First-principles data

Calculations on Pb$_{3}$TiO$_{5}$ in #4 with PBEsol yield a calculated widest band gap in the vicinity of the Fermi level of 2.586 eV and a calculated E$_{LUMO}$ − E$_{HOMO}$ of 2.586 eV. Calculations on a neutral vacant lutetium site in YLuO$_{3}$ in #161 (30-atom cell) with DD-r2SCANH (remark: doubtful) yield a calculated widest band gap in the vicinity of the Fermi level of 2.965 eV. With DD-RSH-CAM, we obtain for iridium at the cobalt position in AuCoS$_{2}$ in #194 (1 in 8) a calculated widest band gap in the vicinity of the Fermi level of 1.810 eV and a calculated E$_{LUMO}$ − E$_{HOMO}$ of 1.810 eV. With r²SCAN, we obtain for bismuth at the indium position in wolframite InNbO$_{4}$ (1 in 4) a calculated widest band gap in the vicinity of the Fermi level of 2.876 eV and a calculated E$_{LUMO}$ − E$_{HOMO}$ of 2.876 eV.